DFT results

[a learned potential, on slabs that it relaxed and DFT didn't] half-Heusler CuMgSn: ⟨γ⟩_Wulff (MLIP-relaxed slabs, not DFT-relaxed) = 1.13 J/m2, surface area share of the dominant form in the equilibrium morphology (slabs relaxed by ML potential, not DFT) = 33 %, equilibrium crystal shape (ECS) flatness (slabs relaxed by ML potential, not DFT) = 1, elongation of the equilibrium crystal shape from slabs relaxed with a machine-learned potential rather than DFT = 1, Wulff shape sphericity (MLIP-relaxed slabs, no DFT relaxation) = 0.97
[a learned potential, on slabs that it relaxed and DFT didn't] In2LiMoZr2 in P4/mmm, No. 123: ⟨γ⟩_Wulff (MLIP-relaxed slabs, not DFT-relaxed) = 1.40 J/m2, surface area share of the dominant form in the equilibrium morphology (slabs relaxed by ML potential, not DFT) = 36 %, equilibrium crystal shape (ECS) flatness (slabs relaxed by ML potential, not DFT) = 1.61, elongation of the equilibrium crystal shape from slabs relaxed with a machine-learned potential rather than DFT = 1, Wulff shape sphericity (MLIP-relaxed slabs, no DFT relaxation) = 0.91
[a learned potential, on slabs that it relaxed and DFT didn't] LuRh6Ge4 in P-6m2: ⟨γ⟩_Wulff (MLIP-relaxed slabs, not DFT-relaxed) = 2.15 J/m2, surface area share of the dominant form in the equilibrium morphology (slabs relaxed by ML potential, not DFT) = 49 %, equilibrium crystal shape (ECS) flatness (slabs relaxed by ML potential, not DFT) = 1.05, elongation of the equilibrium crystal shape from slabs relaxed with a machine-learned potential rather than DFT = 1, Wulff shape sphericity (MLIP-relaxed slabs, no DFT relaxation) = 0.97
[a learned potential, on slabs that it relaxed and DFT didn't] LiO3Sc2 in I41/amd, No. 141: ⟨γ⟩_Wulff (MLIP-relaxed slabs, not DFT-relaxed) = 1.35 J/m2, surface area share of the dominant form in the equilibrium morphology (slabs relaxed by ML potential, not DFT) = 31 %, equilibrium crystal shape (ECS) flatness (slabs relaxed by ML potential, not DFT) = 1, elongation of the equilibrium crystal shape from slabs relaxed with a machine-learned potential rather than DFT = 1, Wulff shape sphericity (MLIP-relaxed slabs, no DFT relaxation) = 0.88
[a learned potential, on slabs that it relaxed and DFT didn't] InMg3 in I4/mmm, No. 139: ⟨γ⟩_Wulff (MLIP-relaxed slabs, not DFT-relaxed) = 0.67 J/m2, surface area share of the dominant form in the equilibrium morphology (slabs relaxed by ML potential, not DFT) = 83 %, equilibrium crystal shape (ECS) flatness (slabs relaxed by ML potential, not DFT) = 1.03, elongation of the equilibrium crystal shape from slabs relaxed with a machine-learned potential rather than DFT = 1, Wulff shape sphericity (MLIP-relaxed slabs, no DFT relaxation) = 0.90